formula  system  functional  remark  result
(101) face of α-cristobalite (SiO<sub>2</sub>) bearing 4.9 single silanols (≡Si–OH) per square nanometre  reaction O-AlEt2* + H2O2 → O-AlEt(OOH)* + C2H6 (co-reactant's ligand exchange; following O-H* + AlEt3 → O-AlEt2* + C2H6; the grafted Al is bonded to one O and one OH of the surface), 1.63 nm² cell  transition-state theory on HSE06-D3(BJ)//r2SCAN+rVV10  r2SCAN+rVV10 missed its lab check on barriers  log10 reaction rate (s⁻¹ per free site, from the gas, 1 Torr, 100 °C) 2.2; log10 reaction rate (s⁻¹ per free site, from the gas, 1 Torr, 200 °C) 1.8; log10 reaction rate (s⁻¹ per free site, from the gas, 1 Torr, 300 °C) 1.5; log10 reaction rate (s⁻¹ per free site, from the gas, 1 Torr, 400 °C) 1.4; base-10 logarithm of the forward reaction rate constant (s⁻¹) from the adsorbed complex at 100 °C 3.2; base-10 logarithm of the forward reaction rate constant (s⁻¹) from the adsorbed complex at 200 °C 5.2
Cl-covered Ge(001)-2×1  reaction GeH4(g) + Cl* → GeH3* + HCl(g) (exchange with a surface group; the two bonds swap partners) at a surface Ge atom, 2.56 nm² cell  transition-state theory on ωB97M-V//r2SCAN+rVV10  not checked against measurements  base-10 logarithm of the per-site rate (s⁻¹, per free site) of barrier crossing from the gas at 1 Torr and 300 °C -9.2; base-10 logarithm of the per-site rate (s⁻¹, per free site) of barrier crossing from the gas at 1 Torr and 400 °C -7.4; base-10 logarithm of the per-site rate (s⁻¹, per free site) of barrier crossing from the gas at 1 Torr and 500 °C -6.0
(0001) surface of β-Si<sub>3</sub>N<sub>4</sub> terminated by F (6.0 nm⁻²) and NH (6.0 nm⁻²)  etch step H(g) → H (on the site's own Si), with the surface's N-Si parted (the first reaction of H• near the Si-N back bond (to *NH) of (*N)2(*NH)SiF), 1.50 nm² cell  transition-state theory on r2SCAN+rVV10  this method missed its lab check on barriers; a lower path may exist; another bond may react more easily; semilocal DFT tends to lower or remove radicals' barriers; the saddle may be that of another motion  log10 reaction rate (s⁻¹ per free site, from gas, 1 Torr, 25 °C) -18.5; log10 reaction rate (s⁻¹ per free site, from gas, 1 Torr, 250 °C) -8.7; log10 reaction rate (s⁻¹ per free site, from gas, 1 Torr, 600 °C) -3.5
Si<sub>0.5</sub>Ge<sub>0.5</sub>(100) with each Si–Ge dimer capped by OH at Si and H at Ge, alternating sides along the row  etch step (*Ge)2(*GeH)Si(OH) + H2O(g) → (*Ge)2Si(OH)2 + *GeH2 (H2O breaking the Si-Ge dimer bond), at the Si that starts bonded to O at 1.66, Ge at 2.39, Ge at 2.39 and Ge at 2.46 Å, whose 2.46 Å bond breaks, 1.22 nm² cell  transition-state theory on RPBE//r2SCAN+rVV10  r2SCAN+rVV10 missed its lab check on barriers; one random arrangement of the alloy  log10 reaction rate (s⁻¹ per free site, from gas, 1 Torr, 25 °C) -19.3; log10 reaction rate (s⁻¹ per free site, from gas, 1 Torr, 250 °C) -10.1; log10 reaction rate (s⁻¹ per free site, from gas, 1 Torr, 600 °C) -5.1; log10 k (k in s⁻¹, reaction from the adsorbed state, 25 °C) -12.3; log10 k (k in s⁻¹, reaction from the adsorbed state, 250 °C) -1.6
(2×1)-reconstructed Si(100) surface with each dimer atom capped by a single H  etch step (*Si)2SiI2 + HI(g) → (*Si)SiI3 + *SiH (HI breaking the Si-Si back bond; once the site has reacted with 1 HI), 1.18 nm² cell  transition-state theory on HSE06-D3(BJ)//r2SCAN+rVV10 with a ωB97M-V cluster correction  r2SCAN+rVV10 missed its lab check on barriers  log10 reaction rate (s⁻¹ per free site, from gas, 1 Torr, 25 °C) -17.9; log10 reaction rate (s⁻¹ per free site, from gas, 1 Torr, 250 °C) -9.0; log10 reaction rate (s⁻¹ per free site, from gas, 1 Torr, 600 °C) -4.1; log10 k (k in s⁻¹, reaction from the adsorbed state, 25 °C) -11.6; log10 k (k in s⁻¹, reaction from the adsorbed state, 250 °C) -1.4